Computed values

Compound	Symmetry	Functional	Remark	Result
YPdAg4	F-43m	optB86b-vdW	-	ΔE$_f$ -0.24 eV per atom
In$_4$SrBaO$_8$	P$\bar{3}$1m	DFT (PBEsol)	without LO-TO splitting	highest optical phonon frequency at Γ 773 cm⁻¹
AlAuS$_2$	R$\bar{3}$m	MACE-MPA-0+D3(BJ) (machine-learned potential)	-	ΔE$_f$ -0.80 eV per atom
Bi$_2$Ba$_3$	R$\bar{3}$	DFT (r2SCAN)	-	volume 47.0 Å3/atom